Task: estimate the DFT-PBEsol result for a (001)-oriented surface of Ti<sub>2</sub>MoSi<sub>6</sub> (titanium molybdenum silicide) in C222 (6.5 Å film).
Answer: surface energy σ 2.2 J/m^2

Task: estimate the DFT (LDA) result for a sheet of Pt3Se4Te2 in P3m1 (2 layers) (remark: doubtful).
Answer: vacuum work function 5.1 eV

Task: estimate the DFT-PBEsol result for Pt<sub>2</sub>GeSi in Pmc2<sub>1</sub>.
Answer: density of states within about 0.2 eV of the Fermi energy 0.244 states/eV per atom

Q: What does HSE06@PBE give for a (11-20)-oriented surface of Sr<sub>2</sub>KAsI<sub>2</sub> in P-6m2 (4.5 Å film)?
A: The theoretical bandgap is 1.8 eV.